DFT results

According to LAK, Ge4SnC3 (P3m1, no. 156) has a density of states within about 0.2 eV of the Fermi level of 0.139 states/eV per atom.

According to r2SCAN meta-GGA, Ag2Sn3 (P-3m1, no. 164) has a formation energy of 0.2 eV/atom.

According to DFT (PBEsol), chalcopyrite BeSiAs2 has a volume of 19 Å³/atom.

At the DFT-LDA level, Pd2In (R3m, no. 160) (remark: doubtful) shows a mean Fermi velocity of 6.244 10⁵ m/s.

According to DFT (PBEsol), BaPbF4 (P4/mmm, no. 123) has a volume of 18 Å³/atom.

According to AK13, KLiGeF6 (P312, no. 149) has a theoretical smallest direct gap of 8.602 eV.

At the revTPSS level, Ba3In2O5Se (P4/mmm) (remark: doubtful: it includes the strain energy of another functional's geometry) shows a formation energy of -2.1 eV/atom.

At the optB88-vdW level, Sr4Zn (I4/m) shows a formation energy of -0.1 eV/atom.